Calculated properties

The band of the skeletal bend at CH bonded to two C and Hf (the lower in wavenumber of 2 such; 2 modes per cell) at the reacting site before the step O-Hf(C5H5)(NMe2)(OH)* + H2O → O-Hf(C5H5)(OH)2* + HNMe2 (earlier: HfCp(NMe2)3 binds at O-H and loses NMe2 as HNMe2, then H2O replaces the grafted group's NMe2 with OH, releasing HNMe2) on (101) surface of α-cristobalite SiO<sub>2</sub> with 4.9 Q³ silanols/nm² (in-plane cell area of 1.6 nm²) was studied in rev-vdW-DF2 (remark: not checked against measurements), where its per-cell infrared absorption intensity for light polarized normal to the surface equals 0.8 km/mol.

The band of the umbrella of SiH3 bonded to Ge (mixed with the umbrella of SiH3 bonded to Si; one mode per cell) at the reacting site after the step Si2H6(g) → SiH3* + SiH3* (at two bonded surface atoms (bare Si and bare Ge)) on Si(110) surface with all other sites capped by H (in-plane cell area of 1.3 nm²) was studied in r2SCAN+rVV10 (remark: not checked against measurements; the product may have lower forms), where its per-cell infrared absorption intensity for light polarized normal to the surface equals 3.3 km/mol.